Simulation summary

When Co2Au2GaSb (P-6m2) is calculated with r2SCAN meta-GGA (remark: doubtful: it includes the strain energy of another functional's geometry), the E_form is 0.27 eV/atom.

We ran HSE06 hybrid DFT on Zr5Zn2Al (I4/mmm) and found that its E_form is -0.27 eV/atom.

When Nb6Pt7 (R-3m) is calculated with HSE06 hybrid DFT (remark: doubtful: it includes the strain energy of another functional's geometry), the E_form is -0.55 eV/atom.

When K2VFCl4 (P4/mmm) is calculated with r2SCAN meta-GGA, the E_form is -2.24 eV/atom.

We ran r2SCAN meta-GGA on LiSb3O8 (C2/m) and found that its E_form is -1.44 eV/atom.

When V2Al (Fmmm) is calculated with RPA@r2SCAN (remark: doubtful: it includes the strain energy of another functional's geometry), the E_form is -0.15 eV/atom.

We ran optPBE-vdW on Au2CoSn (F-43m) and found that its E_form is 0.19 eV/atom.

When Tl3SbF6 (R3) is calculated with HSE06 hybrid DFT, the E_form is -2.05 eV/atom.

We ran r2SCAN meta-GGA on Pb3Cd2Te5 (R-3m) and found that its E_form is -0.46 eV/atom.

We ran DFT (PBEsol) on Zr3NbFe2 (P4/mmm) and found that its E_form is -0.10 eV/atom.

We ran r2SCAN meta-GGA on Cr2Rh3 (I4/mmm) (remark: doubtful: a missing or small moment may come from starting with too little spin, or none) and found that its E_form is 0.06 eV/atom.

We ran r2SCAN meta-GGA on Sr2In2Bi (Cmmm) and found that its E_form is -0.65 eV/atom.

We ran DFT (PBEsol) on ZrSi3CGe3 (P3m1) and found that its E_form is 0.01 eV/atom.

We ran DFT (PBEsol) on RbKCdTe (F-43m) and found that its E_form is -0.56 eV/atom.

We ran r2SCAN meta-GGA on SrPdCuGe2 (I-4m2) and found that its E_form is -0.56 eV/atom.

When Sr2CoGa2O6 (C2/m) is calculated with r2SCAN meta-GGA, the E_form is -2.11 eV/atom.